DFT results

r2SCAN+rVV10 gives Ge dangling-bond defect of the Ge_2O≡Ge type near the interface of Al<sub>2</sub>O<sub>3</sub> on Ge(001) (0.3 Å into the Ge from interface 2, the lower (001) face of Ge against Al2O3, total charge 0, reaction: Ge• + NH3 → Ge-NH2 + H) (remark: one path at one site in one model; the bonds that change differ from those named; the released atom ends up bonded, not free; not checked against measurements) a relative energy of the final state (zero: separated neutral dangling bond and NH<sub>3</sub> gas molecule) of 0.17 eV.